DFT results

[PBEsol+D3(BJ)] CaBi2O6 (P-31m, no. 162): volume per atom = 14.7 Å³ per atom